DFT results

With DD-PBE0 on HSE06 geometries, we obtain for the Fe–Li complex (Fe_Ga–Li_i) in gallium(III) nitride (GaN) (charge +1, spin 5/2, about Cs symmetry, nucleus: Ga with 4 N at 1.94 to 1.95 Å, 3.19 Å from the atom with the most spin) (remark: the isotropic part lacks core polarization) an isotropic ⁶⁹Ga hyperfine coupling a of 5.41 MHz and an axial ⁶⁹Ga hyperfine coupling b (A∥ = a + 2b) of 1.15 MHz.